Formula	Symmetry	Case	Method	Remark	¹⁷⁷Hf isotropic hyperfine parameter a_iso [MHz]	¹⁷⁷Hf dipolar HFC A_dip (A∥ = A_iso + 2A_dip) [MHz]
HfO2 (hafnium(IV) oxide)	#29	Zr_Hf–V_O, charge +1, spin 1/2, on the O site with 3 Hf at a mean 2.10 Å, about C1 symmetry, nucleus: Hf with 6 O at 2.03 to 2.18 Å, 3.88 Å from the atom with the most spin	r2SCAN on HSE06 geometries	the electron may be partly the host's own; the isotropic part lacks core polarization	98.2	7.40